Computed values

A substitutional sulfur impurity at the tellurium site in alpha-GeTe (each chemical potential set to the energy per atom of the pure element) was studied in r2SCAN+rVV10 with HSE06 band edges (remark: not checked against measurements), where its formation energy with Fermi level in mid gap equals -0.15 eV and its most stable charge with Fermi level in mid gap equals 0.00 e.
Within r2SCAN with HSE06 band edges, a substitutional cobalt impurity at the carbon site in 3C-SiC (each chemical potential set to the energy per atom of the pure element) (remark: not checked against measurements) is found to have a formation energy with Fermi level in mid gap of 3.99 eV and a most stable charge with Fermi level in mid gap of 1 e.
Se on O's site in cubic Y2O3 [Ia-3] (with the pure elements as reservoirs) was studied in r2SCAN with HSE06 band edges (remark: not checked against measurements), where its formation energy with Fermi level in mid gap equals 5.08 eV and its most stable charge with Fermi level in mid gap equals 0.00 e.
Within hybrid DFT (HSE06), zinc at an interstitial site in ordered Hf₀.₅Zr₀.₅O₂ [#65] (each chemical potential set to the energy per atom of the pure element) (remark: a lower state may be missing; not checked against measurements) is found to have a formation energy with Fermi level in mid gap of 0.56 eV, a most stable charge with Fermi level in mid gap of 2 e, a formation energy with Fermi level at valence band top (charge +2) of -4.76 eV, a formation energy with Fermi level at valence band top (charge +1) of 0.32 eV and a formation energy with Fermi level at valence band top (charge 0) of 5.45 eV.
Within r2SCAN+rVV10 with HSE06 band edges, a substitutional tin impurity at the tungsten site in 2H-WS₂ (each chemical potential set to the energy per atom of the pure element) (remark: not checked against measurements) is found to have a formation energy with Fermi level in mid gap of 4.92 eV and a most stable charge with Fermi level in mid gap of -1 e.
A substitutional titanium impurity at the cadmium site in zinc-blende CdS (each chemical potential set to the energy per atom of the pure element) was studied in hybrid DFT (HSE06) (remark: a hybrid suits this metal reservoir poorly; not checked against measurements), where its formation energy with Fermi level in mid gap equals -1.75 eV, its most stable charge with Fermi level in mid gap equals 1 e, its formation energy with Fermi level at valence band top (charge +2) equals -3.65 eV, its formation energy with Fermi level at valence band top (charge +1) equals -2.80 eV and its formation energy with Fermi level at valence band top (charge 0) equals -0.90 eV.
A substitutional tin impurity at the magnesium site in rutile MgF₂ [#136] (each chemical potential set to the energy per atom of the pure element) was studied in r2SCAN with HSE06 band edges (remark: not checked against measurements), where its formation energy with Fermi level in mid gap equals 6.06 eV and its most stable charge with Fermi level in mid gap equals 0.00 e.
Within rev-vdW-DF2 with HSE06 band edges, a substitutional yttrium impurity at the arsenic site in α-As₂Se₃ (Wyckoff 4e, CN = 3 (Se), ⟨d⟩ = 2.42 Å, μ = μ(pure element) for each species) (remark: not converged with the cell's size; not checked against measurements) is found to have a formation energy with Fermi level in mid gap of -3.52 eV and a most stable charge with Fermi level in mid gap of 0.00 e.
A substitutional silicon impurity at the oxygen site in GaInZnO₄ [#160] (Wyckoff 3a site with 1 Zn + 3 In neighbours, mean distance 2.13 Å, chemical potentials set to the elemental phases) was studied in rev-vdW-DF2 with HSE06 band edges (remark: a lower state may be missing; an unsure finite-size correction; not checked against measurements), where its formation energy with Fermi level in mid gap equals 0.19 eV and its most stable charge with Fermi level in mid gap equals 4 e.
Aluminum at an interstitial site in C [#227] (each chemical potential set to the energy per atom of the pure element) was studied in r2SCAN with HSE06 band edges (remark: a lower state may be missing; not converged with the cell's size; not checked against measurements), where its formation energy with Fermi level in mid gap equals 17.60 eV and its most stable charge with Fermi level in mid gap equals -1 e.
Ca on Al's site in InAl7N8 [Cm] (an ordered alloy, on the 2a site with 4 N neighbours at a mean 1.91 Å, with the pure elements as reservoirs) was studied in r2SCAN with HSE06 band edges (remark: not converged with the cell's size; not checked against measurements), where its formation energy with Fermi level in mid gap equals 2.79 eV and its most stable charge with Fermi level in mid gap equals -1 e.
Aluminum at an interstitial site in tetragonal TiBaO₃ (each chemical potential set to the energy per atom of the pure element) was studied in r2SCAN with HSE06 band edges (remark: the perfect host is probably unstable at 0 K; a lower state may be missing; not checked against measurements), where its formation energy with Fermi level in mid gap equals -2.06 eV and its most stable charge with Fermi level in mid gap equals 3 e.
A substitutional phosphorus impurity at the arsenic site in cubic GaAs (each chemical potential set to the energy per atom of the pure element) was studied in r2SCAN with HSE06 band edges (remark: not checked against measurements), where its formation energy with Fermi level in mid gap equals -0.10 eV and its most stable charge with Fermi level in mid gap equals 0.00 e.
Tantalum at an interstitial site in w-InN (each chemical potential set to the energy per atom of the pure element) was studied in hybrid DFT (HSE06) (remark: an unsure finite-size correction; a lower state may be missing; the guest may have taken a host atom's site; a hybrid suits this metal reservoir poorly; not checked against measurements), where its formation energy with Fermi level in mid gap equals -1.17 eV, its most stable charge with Fermi level in mid gap equals 5 e and its formation energy with Fermi level at valence band top (charge +5) equals -2.86 eV.
A substitutional cerium impurity at the gallium site in wurtzite GaN (each chemical potential set to the energy per atom of the pure element) was studied in hybrid DFT (HSE06) (remark: a hybrid suits this metal reservoir poorly; not checked against measurements), where its formation energy with Fermi level in mid gap equals -0.79 eV, its most stable charge with Fermi level in mid gap equals 1 e, its formation energy with Fermi level at valence band top (charge +1) equals -2.40 eV and its formation energy with Fermi level at valence band top (charge 0) equals -0.39 eV.
Within hybrid DFT (HSE06), P on Si's site in FeSi-type RuSi [P213] (with the pure elements as reservoirs) (remark: an unsure finite-size correction; not checked against measurements) is found to have a formation energy with Fermi level in mid gap of 0.59 eV, a most stable charge with Fermi level in mid gap of 1 e, a formation energy with Fermi level at valence band top (charge +1) of 0.21 eV and a formation energy with Fermi level at valence band top (charge 0) of 0.72 eV.
Within rev-vdW-DF2 with HSE06 band edges, a substitutional sodium impurity at the zinc site in ZnTe [#216] (each chemical potential set to the energy per atom of the pure element) (remark: not checked against measurements) is found to have a formation energy with Fermi level in mid gap of 0.07 eV and a most stable charge with Fermi level in mid gap of -1 e.
Within r2SCAN with HSE06 band edges, a germanium substitutional in Si-I (each chemical potential set to the energy per atom of the pure element) (remark: not checked against measurements) is found to have a formation energy with Fermi level in mid gap of 0.04 eV and a most stable charge with Fermi level in mid gap of 0.00 e.
Within rev-vdW-DF2 with HSE06 band edges, a substitutional scandium impurity at the zinc site in wurtzite ZnO [#186] (each chemical potential set to the energy per atom of the pure element) (remark: not checked against measurements) is found to have a formation energy with Fermi level in mid gap of -5.25 eV and a most stable charge with Fermi level in mid gap of 1 e.
Mo on Ti's site in rutile TiO2 [P42/mnm] (with the pure elements as reservoirs) was studied in r2SCAN with HSE06 band edges (remark: not checked against measurements), where its formation energy with Fermi level in mid gap equals 2.69 eV and its most stable charge with Fermi level in mid gap equals 2 e.
A substitutional phosphorus impurity at the zirconium site in antiferroelectric ZrPbO₃ (each chemical potential set to the energy per atom of the pure element) was studied in hybrid DFT (HSE06) (remark: a hybrid suits this metal reservoir poorly; not checked against measurements), where its formation energy with Fermi level in mid gap equals 4.21 eV, its most stable charge with Fermi level in mid gap equals 1 e, its formation energy with Fermi level at valence band top (charge +1) equals 2.27 eV and its formation energy with Fermi level at valence band top (charge -1) equals 8.88 eV.
Within r2SCAN+rVV10 with HSE06 band edges, a substitutional chlorine impurity at the antimony site in AlSb [#216] (under the most favourable growth conditions for the dopant, Δμ_Cl = -2.47 eV and Δμ_Sb = -0.48 eV relative to the elemental phases) (remark: not checked against measurements) is found to have a formation energy with Fermi level in mid gap of 2.74 eV.
A substitutional carbon impurity at the oxygen site in argutite (GeO₂) (each chemical potential set to the energy per atom of the pure element) was studied in r2SCAN with HSE06 band edges (remark: not checked against measurements), where its formation energy with Fermi level in mid gap equals 7.54 eV and its most stable charge with Fermi level in mid gap equals 0.00 e.
Fluorine at an interstitial site in α-quartz SiO₂ (each chemical potential set to the energy per atom of the pure element) was studied in hybrid DFT (HSE06) (remark: a lower state may be missing; not checked against measurements), where its formation energy with Fermi level in mid gap equals -0.85 eV, its most stable charge with Fermi level in mid gap equals -1 e, its formation energy with Fermi level at valence band top (charge 0) equals 1.00 eV and its formation energy with Fermi level at valence band top (charge -1) equals 3.06 eV.